Compound; Space group; Case; Method; Remark; Maximum local spin moment [μ_B]
CoCa5O6; C2/m, #12; -; LDA; -; 2.530
Ag2FeCuAs2O8; P-4; -; HSE06; doubtful: it relaxed to a cell whose proportions differ from the given one's by over 8%; 3.538
epsilon-iron monosilicide (001) surface; -; slab thickness = 4.4 Å; HSE06; -; 2.775
TiNaCs2Br6 (110) surface; Fm-3m, #225; slab thickness = 15.4 Å; HSE06; -; 0.915